CaCsP in P-62m by DFT (r2SCAN) => volume per atom 33 Å3/atom
AgPd2W in P4/mmm by DFT (PBEsol) => elastic stiffness constant C13 154.9 GPa, elastic stiffness constant C33 257.8 GPa, elastic stiffness constant C44 96.03 GPa, Poisson's ratio (Hill) 0.319, polycrystalline longitudinal elastic wave velocity vl 4.717 km s⁻¹, transverse wave speed cT in a polycrystalline solid 2.432 km s⁻¹
ordered In0.5Ga0.5S0.5Se0.5 in Pm by HSE06+D3 => volume per atom 26 Å3/atom
S2Se2TiW in P-6m2 by rVV10 => bulk modulus 49 GPa
GaN6Sc5 in P2/m by DFT (r2SCAN) => crystal density 4.692 g/cm3, mean distance to the closest neighbouring atom 2.215 angstrom, lattice parameter a 5.490 angstrom, cell length b 3.159 angstrom, cell length c 7.726 angstrom, angle between the a and c axes of the conventional cell 90.68 deg
Ca3PI3 in Pmm2 by DFT (r2SCAN) => enthalpy of formation -1.7 eV per atom
AgGa2Zr in P4/mmm, under 1.5 GPa pressure by hybrid DFT (HSE06) => volume per atom 17 Å3/atom
CdK2O2 in I4/mmm by M11 => calculated smallest valence-to-conduction band gap at the same k-point 8.005 eV
1T-SiTe2 in P-3m1 by hybrid DFT (HSE06) (remark: doubtful) => mean density of states in a window of roughly ±0.2 eV centred on EF 0.304 states/eV per atom, average Fermi velocity 6.148 10⁵ m/s
RuTaW4 in P-3m1 by LAK => volume per atom 16 Å3/atom
N2NbV in P3m1, constrained to the NbAlN2 lattice by DFT (PBEsol) => electron-phonon resistivity at 300 K 97 micro-ohm cm
InPd2W in P4/mmm by PET-MAD-S 1.6 (machine-learned potential) => elastic stiffness constant C44 79.67 GPa, Poisson's ratio (Hill) 0.328, polycrystalline longitudinal elastic wave velocity vl 4.389 km s⁻¹, transverse wave speed cT in a polycrystalline solid 2.221 km s⁻¹, Debye temperature from elastic constants 293.3 K